First-principles data

According to DFT-LDA, kyawthuite (SbBiO4) (C2/c) (remark: doubtful: it includes the strain energy of another functional's geometry) has a formation energy of -1.7 eV/atom.

At the SevenNet-0 (machine-learned potential) level, Zn2HgGe3As6 (C2, No. 5) shows a formation energy of -0.1 eV/atom.

At the PET-OMat-S (machine-learned potential) level, Li3Ti3Ir3Sn2Si (Imm2, No. 44) shows a formation energy of -0.7 eV/atom.

According to DFT (r2SCAN), Na4GaBr5 (sodium gallium bromide) (I4/m, No. 87) has a formation energy of -1.6 eV/atom.

According to DFT-LDA, V6N (vanadium nitride) (P-31m, No. 162) (remark: doubtful: it includes the strain energy of another functional's geometry) has a formation energy of -0.4 eV/atom.

At the r²SCAN+D3(BJ) level, TaV3N4 (tantalum vanadium nitride) (Cmm2, No. 35) (remark: doubtful: it includes the strain energy of another functional's geometry) shows a formation energy of -1.4 eV/atom.

At the optPBE-vdW level, Zr3As (zirconium arsenide) (Pm-3n, No. 223) shows a formation energy of -0.4 eV/atom.

According to DFT (PBEsol), Ca2AsSb2 (Immm, No. 71) has a formation energy of -0.8 eV/atom.

According to MS0, the Sr-Ta-Pt compound SrTaPt (P4/nmm, No. 129) has a formation energy of -0.4 eV/atom.

In experiments on W2N (face-centred cubic, Fm-3m), the formation enthalpy is -17.2 kcal/mol, or -0.249 eV/atom. At the rev-vdW-DF2 level, W2N (tungsten nitride) (Pnnm, No. 58) (remark: doubtful: it includes the strain energy of another functional's geometry) shows a formation energy of -0.2 eV/atom.

According to vdW-DF-C09, the Mg-Ta-Au compound MgTaAu2 (Pmmm, No. 47) has a formation energy of -0.3 eV/atom.

According to hybrid DFT (HSE06), ordered Sc0.25In0.25Ga0.5N (P3m1, No. 156) (remark: doubtful: it includes the strain energy of another functional's geometry) has a formation energy of -0.6 eV/atom.

At the DFT (PBEsol) level, Sc6InN7 (scandium indium nitride) (R-3, No. 148) shows a formation energy of -1.7 eV/atom.

At the DFT-LDA level, YAlSe3 (P3m1) shows a formation energy of -1.3 eV/atom.

According to DFT-LDA, Mg3Hf5Zr (Cm) (remark: doubtful: it includes the strain energy of another functional's geometry) has a formation energy of 0.1 eV/atom.

According to DFT (PBEsol), NaAuH2 (R-3m) has a formation energy of -0.2 eV/atom.